{"formula": "PtAlO₂", "sg": "P6₃/mmc", "xc": "r2SCAN", "interband ε2 (3 eV)": 5.2, "interband ε2 (5 eV)": 1.3}